Compound & Symmetry & Functional & Density of states within about 0.4 eV of the Fermi level [states/eV per atom] \\
\hline
Nb$_2$VB$_6$ & R$\bar{3}$m & r²SCAN & 0.388 \\